formula; space group; functional; elastic constant C44 [GPa]; Poisson's ratio (Hill average); longitudinal speed of sound in a polycrystal [km/s]; transverse speed of sound in a polycrystal [km/s]; elastic Debye temperature [K]
CdTiTeO₆; P312; SevenNet-0 (machine-learned potential); 25.39; 0.337; 5.325; 2.639; 376.4
Mg₂HgZnS₄; P3m1; MACE-MPA-0 (machine-learned potential); 17.71; 0.340; 4.590; 2.261; 264.3
KMg₄Sb₃; R-3m; PET-MAD-S 1.6+D3(BJ) (machine-learned potential); 23.27; 0.225; 4.144; 2.469; 263.6
NbFeP; F-43m; PBEsol; 112.5; 0.288; 7.287; 3.977; 549.7